With harmonic transition-state theory on rev-vdW-DF2, we obtain for the reaction Ni(iPr-amd)2* + H* → Ni(iPr-amd)* + HiPr-amd* on Al/Ni-terminated NiAl(110) (HiPr-amd: N,N'-diisopropylacetamidine, iPr-amd: N,N'-diisopropylacetamidinate) (remark: this method missed its lab check on barriers; the saddle is only one stage's, and another may be higher; DFT didn't follow the whole path) a log10 of the forward rate constant in s⁻¹ at 200 °C, per site at unit coverages of 7.7, a log10 of the forward rate constant in s⁻¹ at 300 °C, per site at unit coverages of 8.6, a log10 of the forward rate constant in s⁻¹ at 400 °C, per site at unit coverages of 9.2 and a log10 of the reverse reaction rate per site in s⁻¹ at unit coverages and 300 °C of -2.6.